| Formula | Symmetry | Case | Functional | Remark | Result |
|---|---|---|---|---|---|
| cubic Ge (germanium) | Fd-3m, cubic | C on Ge's site at the 90° Shockley partial, Burgers vector 1/6⟨112⟩, line along ⟨110⟩, glide plane (111), core structure: glide set, with the single-period reconstruction, one defect per 16.1 Å of line | dielectric-dependent r2SCAN hybrid on r2SCAN geometries | the same calculation in r2SCAN missed its lab check in Si; an electronic state is unsure | dislocation binding energy of the defect with charge 0, positive if attractive 0.84 eV |
| (2×2)-O/Ru(0001) (0.25 ML, hcp hollow) | - | C atom (bonded to 3 H and C; one of 3 alike) of intact adsorbed (3-aminopropyl)triethoxysilane, areal coverage of 0.57 per square nanometer | PBEsol ΔSCF on r2SCAN+rVV10 geometries | its lab check passed, but had no case like this; the hole is probably overscreened in this small cell; a charge-transfer final state, so the main line may lie higher | EB(C 1s) (EF = 0, calibrated to one experimental line) 285.96 eV |
| polar orthorhombic hafnium oxide | Pca2_1, orthorhombic | defect pair of H at an interstitial site and an O interstitial, charge -3, C1 symmetry, local vibrational mode: the highest of 4 | RPBE at r2SCAN's lattice | - | ω_harm (96-site cell, 1 k-point) 1675 1/cm |
| (0001)-oriented wurtzite-type AlN between Ru(0001) electrodes at zero bias | - | 8 cation planes thick, hcp Ru strained to fit the film, abrupt single-domain model, with 1/3 H added for each outermost cation at its top interface, polarized away from the top interface, planes counted from the interface that the polarization points away from | r2SCAN+rVV10 | not checked against measurements | layer-projected DOS at the Fermi energy, cation layer 7 0.0036 per eV per cation; layer-projected DOS at the Fermi energy, cation layer 8 0.012 per eV per cation |
| gaseous RhCl(PF3)2 | - | 10 Pa partial pressure, N2 buffer gas at 100 Pa | PBE0-D3(BJ) | not checked against measurements | log10 of the equilibrium monomer fraction at 100 °C, per formula unit -9.5; log10 of the equilibrium monomer fraction at 200 °C, per formula unit -5.9; log10 of the equilibrium monomer fraction at 400 °C, per formula unit -1.9 |
| reaction MoCp(CO)2(NO)* → MoCp(CO)2* + NO* on Mo(321) precovered with 10.8 NH per nm² | - | periodic surface cell of 1.67 square nanometres | optB88-vdW//rev-vdW-DF2 | the same calculation in rev-vdW-DF2 missed its lab check on clean surfaces' barriers; the barrier may be far too high, as the path may not begin at the reactant's lowest pose; only an estimate, as no saddle converged | transition-state energy referenced to the vapor-phase reactant -0.59 eV |
| a-HfO2 on a-In2O3 | - | O atom (bonded to 3 In at 2.04 to 2.11 Å; 2.9 Å from the defect's centre; 3.2 Å into the amorphous In2O3 from the interface) at an In vacancy with added 3 H (charge 0; 3.4 Å into the amorphous In2O3 from the interface) in a stack | PBEsol ΔSCF on HSE06 geometries | atoms' shifts narrowly missed their lab check; one small model of the interface; includes a wider rearrangement of the stack | O 1s core-level shift relative to the same atom in the defect-free structure -0.16 eV; initial-state contribution to the O 1s core-level shift relative to the same atom without the defect -0.22 eV; final-state term of ΔEB(O 1s) relative to the same atom in the defect-free model 0.06 eV |
| diffusion of the interstitial Cu along the Σ11 (113)[1-10] symmetric tilt grain boundary in rock-salt TiN | - | - | DFT-r2SCAN | not checked against measurements | energy of the defect at the boundary minus that of the same defect in bulk TiN -7.41 eV |
| trigonal Ta2N (ditantalum nitride) | P-3m1, trigonal | randomly placed Ru atoms on Ta sites, concentration 18% on the tantalum sublattice, 12.1 per 100 sites overall | DFT-PBEsol | - | d_min(Ru–Ru) 2.64 angstrom; minimum interatomic distance r_min for Ru-N pairs 2.01 angstrom; minimum interatomic distance r_min for Ru-Ta pairs 2.42 angstrom; d_min(N–N) 2.80 angstrom; minimum interatomic distance r_min for N-Ta pairs 1.97 angstrom; d_min(Ta–Ta) 2.83 angstrom |
| (CH3)3CNH2 adsorbed on Rh(111) precovered with 1.3 hfac per nm² | - | 1.57 nm² cell, hfac: hexafluoroacetylacetonate | rev-vdW-DF2 | this method missed its lab check on clean surfaces; the clean surface's cell may differ in width | adsorption energy relative to that on the clean surface (positive = destabilized) -0.42 eV |
| a-Ga-Zn-O (cation ratio Ga:Zn = 1:1) | - | Ga atom (bonded to 4 O; 3.66 Å from the defect) at an O vacancy holding two H (charge +2; as one H on metal and a hydroxyl; the missing O was bonded to 2 Ga and 1 Zn; nearest metals Ga at 1.7 Å, Ga at 1.9 Å, Zn at 2.3 Å, Zn at 2.7 Å and Ga at 3.4 Å) | DFT-r2SCAN | not checked against measurements; a learned potential made the glass; without the cell's charged background, about 0.2 eV higher per unit of positive charge; with the core hole its sign may differ | ΔEB(Ga 1s, initial state) with respect to the pristine-film Ga average -0.28 eV; defect-induced initial-state shift in the Ga 1s binding energy of the same atom -0.09 eV |
| hydroxylated α-cristobalite SiO2(101) (single silanols, 4.9 OH/nm²) | - | reaction O-H* + Nb(OEt)5 → O-Nb(OEt)4* + EtOH (first ligand exchange), computational cell spanning 1.63 nm^2 | HSE06-D3(BJ)//r2SCAN+rVV10 | not checked against measurements | ΔE_ads of the pre-reaction complex (negative when bound) -1.55 eV; energy of the separated products relative to the separated reactants -1.07 eV; energy of the separated products relative to the separated reactants for the best site identified -1.40 eV; relative energy of the adsorbed product state before desorption (separated reactants = 0) -1.95 eV; ΔE_des (gaseous product) 0.88 eV |